First-principles data

rev-vdW-DF2 gives a supported Ni5 cluster on the bare (10-10) facet of ZnO in the wurtzite (B4) structure (lowest-energy structure found, unreacted with the surface) (remark: the same calculation in r2SCAN+rVV10 missed its lab check; rests on an intact structure that is metastable against reacting with the surface) an energy to split into supported clusters of 3 and 2 atoms of 1.23 eV.